Simulation summary

[PET-OMat-S (machine-learned potential)] LiGe₂P₃ (Cc, monoclinic): polycrystalline shear modulus in the Voigt-Reuss-Hill approximation = 30.28 GPa, E_Hill = 76.00 GPa, maximum zone-centre vibrational frequency of the computational cell = 453.8 cm-1, energy per atom referenced to the Imm2 atomic arrangement = -1.494 meV/atom, VRH Poisson's ratio = 0.255, longitudinal acoustic velocity (polycrystalline average) = 5.309 km s⁻¹
[r2SCAN+D3(BJ)] SnTeS₄ (P2/m, monoclinic), under +4.5% shear between [100] and [010] (remark: doubtful): directionally averaged hole effective mass (harmonic mean) = 0.590 m_0
[LDA] MoWO₆, atomically thin sheet, strained -0.8% along both in-plane axes: me* = 0.51 m_0
[HSE06] GdOH (R3̄m, rhombohedral): maximum spin magnetic moment on a single atom = 6.845 μ_B